Computed values

With r²SCAN+D4+SOC, we obtain for the (10-10) surface plane of intermetallic Au₇Ag₂ [P-31m, #162] (film thickness 8.6 Å) (remark: doubtful: it includes the strain energy of another functional's geometry) a surface energy γ of 1.33 J/m^2.
Calculations on the (11-20) surface plane of strontium nickel copper silicide SrNiCuSi [R3m, #160] (film thickness 4.0 Å) with LDA yield a work function φ of 3.02 eV.
Calculations on the (110) surface plane of intermetallic MgAgSn [F-43m, #216] (film thickness 9.1 Å) with PET-MAD-S 1.6 (machine-learned potential) yield a surface energy γ of 0.88 J/m^2.
Calculations on a (111) slab of manganese antimonide Mn₃Sb (about 9 Å thick, with rhodium in place of the outermost manganese) with rMS-RPBEl yield an electronic density of states near the Fermi level (within about 0.2 eV) of 0.714 states/eV per atom, a spin polarisation in the vicinity of the Fermi level of 27.68 % and a largest atomic spin magnetic moment of 2.488 μB.